Calculated properties

CsCu2Cl3 in Cmcm, #63 | GGA-PBEsol | formation energy -1.01 eV/atom
HfWSe2Te2, sheet | GGA-PBEsol | formation energy -0.50 eV/atom